Simulation summary

Crystal & Symmetry & Case & Method & Remark & Result \\
\hline
Sn2ZnCdTe4 & P3m1 & +2% biaxial strain in the (0001) plane, other dimensions held & r2SCAN+rVV10 & - & E_strain 5.460 meV per atom; mean in-plane stress (negative in compression) 1.303 GPa \\
TaCrMg2N4 & P2/m, monoclinic & +1.5% [100] uniaxial strain, lateral dimensions fixed & SevenNet-0 (machine-learned potential) & - & E_strain 2.220 meV per atom; applied uniaxial stress (σ > 0 for tension) 4.591 GPa \\
AlRu5Mo4 & P4/mmm, tetragonal & applied [100]–[001] shear of +1.5% & PET-MAD-S 1.6 (machine-learned potential) & - & E_strain 0.974 meV per atom; shearing stress 1.376 GPa \\
δ-Al3Ni2 & P-3m1 & +2.25% shear strain between [1-100] and [0001] & MACE-MPA-0 (machine-learned potential) & - & E_strain 1.936 meV per atom; shearing stress 1.991 GPa \\
Al2Na2As3 & P2_1/c, monoclinic & ε_biax = +2.4% in the (010) plane & r²SCAN & - & E_strain 6.210 meV per atom; mean in-plane stress (negative in compression) 1.724 GPa \\
Ga2CrTeO8 & Cmmm & -1.2% biaxial strain in the (001) plane & GGA-PBEsol & doubtful: two programs disagree under PBEsol & E_strain -5.108 meV per atom \\
W4Se5Te3 & P3m1 & +1% biaxial strain in the (0001) plane & rev-vdW-DF2 & - & E_strain 2.225 meV per atom; mean in-plane stress (negative in compression) 1.790 GPa \\
Ta2Se3 & P2_1/m, monoclinic & ε_biax = +3% in the (001) plane & PET-OMat-S (machine-learned potential) & - & E_strain 10.21 meV per atom; mean in-plane stress (negative in compression) 2.414 GPa \\
SnCoIrMn & F-43m, cubic & uniaxial [110] strain of +2% & CHGNet 0.3.0 (machine-learned potential) & - & E_strain -0.055 meV per atom; applied uniaxial stress (σ > 0 for tension) 0.269 GPa \\
BiTaLi6O8 & Fmm2, orthorhombic & uniaxial [010] strain of -1% & r²SCAN & - & E_strain 0.453 meV per atom; applied uniaxial stress (σ > 0 for tension) -1.495 GPa \\
η2-CuAl & - & ε_biax = +1.5% in the (001) plane & EAM (force field) & - & E_strain 4.881 meV per atom; mean in-plane stress (negative in compression) 3.501 GPa \\
Hg2Zn3MgTe6 & C2, monoclinic & ε_biax = +0.8% in the (001) plane & PET-OMAD-S (machine-learned potential) & - & E_strain 0.557 meV per atom; mean in-plane stress (negative in compression) 0.353 GPa \\
half-Heusler BiNiY & F-43m, cubic & ε_biax = +2% in the (001) plane & r²SCAN & - & E_strain 10.47 meV per atom; mean in-plane stress (negative in compression) 3.699 GPa \\
VNbTi2Si4 & Pmmm, orthorhombic & (010)-plane biaxial strain: -4.5%, cell clamped out of plane & PET-OMat-S (machine-learned potential) & - & E_strain 85.82 meV per atom; mean in-plane stress (negative in compression) -23.37 GPa \\
PbAu2Ag & Cmc2_1, orthorhombic & (100)-plane biaxial strain: -2.25%, cell clamped out of plane & MACE-MPA-0 (machine-learned potential) & - & E_strain 11.66 meV per atom; mean in-plane stress (negative in compression) -4.061 GPa \\
CoNi4La2Si3 & P-4m2, tetragonal & applied [100]–[001] shear of +3.6% & MACE-MPA-0 (machine-learned potential) & - & E_strain 2.702 meV per atom; shearing stress 1.490 GPa \\